Calculated properties

r2SCAN meta-GGA predicts that CuNiO(PO4) [C2/c] has a largest altermagnetic splitting between spin-up and spin-down bands of 0.21 eV, a mean altermagnetic band splitting of 0.041 eV and an energy gain of the most stable altermagnetic configuration over the lowest non-altermagnetic one of 7.4 meV per magnetic atom. r2SCAN+U gives MgFeCl4 [Fdd2] a largest altermagnetic splitting between spin-up and spin-down bands of 0.30 eV, a mean altermagnetic band splitting of 0.042 eV and an energy gain of the most stable altermagnetic configuration over the lowest non-altermagnetic one of 1.6 meV per magnetic atom. r2SCAN+U gives FeNbO4 [I4_1md] a largest altermagnetic splitting between spin-up and spin-down bands of 0.61 eV, a mean altermagnetic band splitting of 0.102 eV and an energy gain of the most stable altermagnetic configuration over the lowest non-altermagnetic one of 28.1 meV per magnetic atom. r2SCAN meta-GGA predicts that NaMnO2 [I4_1/amd] has a largest altermagnetic splitting between spin-up and spin-down bands of 0.23 eV, a mean altermagnetic band splitting of 0.074 eV and an energy gain of the most stable altermagnetic configuration over the lowest non-altermagnetic one of 0.1 meV per magnetic atom. r2SCAN+U predicts that γ-NaFeO2 has a largest altermagnetic splitting between spin-up and spin-down bands of 0.26 eV, a mean altermagnetic band splitting of 0.026 eV and an energy gain of the most stable altermagnetic configuration over the lowest non-altermagnetic one of 64.8 meV per magnetic atom. r2SCAN+rVV10 gives TlBiCu2O4 [Imm2] a largest altermagnetic splitting between spin-up and spin-down bands of 0.19 eV, a mean altermagnetic band splitting of 0.042 eV and an energy gain of the most stable altermagnetic configuration over the lowest non-altermagnetic one of 13.6 meV per magnetic atom. r2SCAN meta-GGA gives orthorhombic perovskite SmFeO3 a largest altermagnetic splitting between spin-up and spin-down bands of 0.07 eV, a mean altermagnetic band splitting of 0.013 eV and an energy gain of the most stable altermagnetic configuration over the lowest non-altermagnetic one of 39.6 meV per magnetic atom. r2SCAN meta-GGA gives RbMn2I5 [C2] a largest altermagnetic splitting between spin-up and spin-down bands of 0.30 eV, a mean altermagnetic band splitting of 0.046 eV and an energy gain of the most stable altermagnetic configuration over the lowest non-altermagnetic one of 0.0 meV per magnetic atom. r2SCAN+U predicts that Fe2(AsO4)Cl [I4_1/a] has a largest altermagnetic splitting between spin-up and spin-down bands of 0.57 eV, a mean altermagnetic band splitting of 0.201 eV and an energy gain of the most stable altermagnetic configuration over the lowest non-altermagnetic one of 9.4 meV per magnetic atom. r2SCAN+U predicts that Mg4Ni2SiO8 [I4/mmm] has a largest altermagnetic splitting between spin-up and spin-down bands of 0.63 eV, a mean altermagnetic band splitting of 0.077 eV and an energy gain of the most stable altermagnetic configuration over the lowest non-altermagnetic one of 26.4 meV per magnetic atom. r2SCAN meta-GGA gives CuFeSe2 [I-42d] a largest altermagnetic splitting between spin-up and spin-down bands of 0.18 eV and an energy gain of the most stable altermagnetic configuration over the lowest non-altermagnetic one of 58.6 meV per magnetic atom. r2SCAN meta-GGA predicts that Ba4Cu3SnO9 [Pm-3n] has a largest altermagnetic splitting between spin-up and spin-down bands of 0.27 eV, a mean altermagnetic band splitting of 0.021 eV and an energy gain of the most stable altermagnetic configuration over the lowest non-altermagnetic one of 27.4 meV per magnetic atom. r2SCAN+rVV10 gives Cu2(CO3)Br2 [C2] a largest altermagnetic splitting between spin-up and spin-down bands of 0.38 eV, a mean altermagnetic band splitting of 0.084 eV and an energy gain of the most stable altermagnetic configuration over the lowest non-altermagnetic one of 1.5 meV per magnetic atom. r2SCAN meta-GGA gives Co2Ga2Se2S3 [C2] a largest altermagnetic splitting between spin-up and spin-down bands of 0.47 eV, a mean altermagnetic band splitting of 0.067 eV and an energy gain of the most stable altermagnetic configuration over the lowest non-altermagnetic one of 7.4 meV per magnetic atom. r2SCAN+U predicts that Mn2GeO4 [Fddd] has a largest altermagnetic splitting between spin-up and spin-down bands of 0.60 eV, a mean altermagnetic band splitting of 0.138 eV and an energy gain of the most stable altermagnetic configuration over the lowest non-altermagnetic one of 7.5 meV per magnetic atom. r2SCAN+U gives KCoMnF7 [C2/c] a largest altermagnetic splitting between spin-up and spin-down bands of 0.45 eV, a mean altermagnetic band splitting of 0.153 eV and an energy gain of the most stable altermagnetic configuration over the lowest non-altermagnetic one of 1.8 meV per magnetic atom. r2SCAN+rVV10 predicts that KOs2O5(OH) [Cc] has a largest altermagnetic splitting between spin-up and spin-down bands of 0.40 eV, a mean altermagnetic band splitting of 0.084 eV and an energy gain of the most stable altermagnetic configuration over the lowest non-altermagnetic one of 112.4 meV per magnetic atom. r2SCAN+U gives MnFeAsO6 [P-42_1m] a largest altermagnetic splitting between spin-up and spin-down bands of 0.52 eV, a mean altermagnetic band splitting of 0.110 eV and an energy gain of the most stable altermagnetic configuration over the lowest non-altermagnetic one of 5.5 meV per magnetic atom. r2SCAN meta-GGA gives AgMgO2 [I4/mcm] a largest altermagnetic splitting between spin-up and spin-down bands of 0.03 eV, a mean altermagnetic band splitting of 0.007 eV and an energy gain of the most stable altermagnetic configuration over the lowest non-altermagnetic one of 7.0 meV per magnetic atom. r2SCAN+U gives brownmillerite-type Sr2MnGaO5 a largest altermagnetic splitting between spin-up and spin-down bands of 0.10 eV, a mean altermagnetic band splitting of 0.014 eV and an energy gain of the most stable altermagnetic configuration over the lowest non-altermagnetic one of 0.2 meV per magnetic atom. r2SCAN+U predicts that trirutile Ta2VO6 has a largest altermagnetic splitting between spin-up and spin-down bands of 0.27 eV and a mean altermagnetic band splitting of 0.082 eV. r2SCAN+U gives FeMo2O4 [I4_1/amd] a largest altermagnetic splitting between spin-up and spin-down bands of 0.39 eV, a mean altermagnetic band splitting of 0.037 eV and an energy gain of the most stable altermagnetic configuration over the lowest non-altermagnetic one of 145.1 meV per magnetic atom. r2SCAN+U gives Fe2OF4 [Cc] a largest altermagnetic splitting between spin-up and spin-down bands of 0.14 eV, a mean altermagnetic band splitting of 0.030 eV and an energy gain of the most stable altermagnetic configuration over the lowest non-altermagnetic one of 16.9 meV per magnetic atom. r2SCAN meta-GGA predicts that KCoF3 [I4/mcm] has a largest altermagnetic splitting between spin-up and spin-down bands of 0.05 eV, a mean altermagnetic band splitting of 0.007 eV and an energy gain of the most stable altermagnetic configuration over the lowest non-altermagnetic one of 24.0 meV per magnetic atom. r2SCAN+U predicts that FeAsO4 [I4_1md] has a largest altermagnetic splitting between spin-up and spin-down bands of 0.69 eV, a mean altermagnetic band splitting of 0.140 eV and an energy gain of the most stable altermagnetic configuration over the lowest non-altermagnetic one of 7.9 meV per magnetic atom. r2SCAN+U gives FeF2 [Pbca] a largest altermagnetic splitting between spin-up and spin-down bands of 0.02 eV, a mean altermagnetic band splitting of 0.004 eV and an energy gain of the most stable altermagnetic configuration over the lowest non-altermagnetic one of 2.1 meV per magnetic atom. r2SCAN+rVV10 gives K2MnTe2 [I-42d] a largest altermagnetic splitting between spin-up and spin-down bands of 0.11 eV and an energy gain of the most stable altermagnetic configuration over the lowest non-altermagnetic one of 14.2 meV per magnetic atom. r2SCAN meta-GGA gives Li4RhO4 [P4_2/mcm] a largest altermagnetic splitting between spin-up and spin-down bands of 0.18 eV, a mean altermagnetic band splitting of 0.034 eV and an energy gain of the most stable altermagnetic configuration over the lowest non-altermagnetic one of 0.0 meV per magnetic atom. r2SCAN+U gives Cu2CrO5 [C2/c] a largest altermagnetic splitting between spin-up and spin-down bands of 0.33 eV and a mean altermagnetic band splitting of 0.078 eV. r2SCAN+U gives CoTaO4 [I4_1md] a largest altermagnetic splitting between spin-up and spin-down bands of 0.38 eV and a mean altermagnetic band splitting of 0.070 eV. r2SCAN meta-GGA gives LiOsO3 [Pnma] a largest altermagnetic splitting between spin-up and spin-down bands of 0.28 eV, a mean altermagnetic band splitting of 0.042 eV and an energy gain of the most stable altermagnetic configuration over the lowest non-altermagnetic one of 29.9 meV per magnetic atom. r2SCAN+rVV10 gives Li2Mn4Se5 [I-4] a largest altermagnetic splitting between spin-up and spin-down bands of 0.18 eV, a mean altermagnetic band splitting of 0.042 eV and an energy gain of the most stable altermagnetic configuration over the lowest non-altermagnetic one of 0.7 meV per magnetic atom.